Calculations on YAsTe in Pnma with r2SCAN+rVV10 yield an As–As nearest-neighbor distance of 2.60 angstrom, a dNN(Y–As) of 2.99 angstrom and a dNN(Y–Te) of 3.11 angstrom.

With DFT (r2SCAN), we obtain for Sc8CoAl3 in P63mc a dNN(Sc–Co) of 2.53 angstrom and a dNN(Sc–Al) of 2.82 angstrom.